Calculated properties

Crystal & Space group & System & Functional & Spin population summed over all Ga atoms [electrons] & Spin population summed over all In atoms [electrons] & Spin population summed over all O atoms [electrons] & Spin population summed over all Sn atoms [electrons] & Spin population summed over all Zn atoms [electrons] \\
\hline
IGZO & P2/m & Sn incorporated on the In sublattice complexed with an In-site vacancy (SnIn–VIn), q = -1, S = 1/2, roughly C1 symmetry, In position (6-fold O coordination, d$_{avg}$ = 2.19 Å) plus In position (6-fold O coordination, d$_{avg}$ = 2.19 Å), row-type Ga/Zn arrangement & DD-PBE0 on HSE06 geometries & 0.00 & -0.01 & 1.00 & 0.00 & 0.01 \\